{"compound": "niobium boride Nb3B2", "space_group": "No. 127", "method": "PBEsol", "ΔE_f [eV atom⁻¹]": -0.70}
{"compound": "CdTiCl6", "system": "sheet", "method": "r²SCAN", "remark": "doubtful: it includes the strain energy of another functional's geometry", "ΔE_f [eV atom⁻¹]": -1.62}
{"compound": "SnSiC2", "space_group": "Imm2", "method": "r²SCAN", "ΔE_f [eV atom⁻¹]": 0.77}
{"compound": "Fe-Co-Ni compound Fe2CoNi", "space_group": "No. 123", "method": "r²SCAN", "remark": "doubtful: it includes the strain energy of another functional's geometry", "ΔE_f [eV atom⁻¹]": -0.04}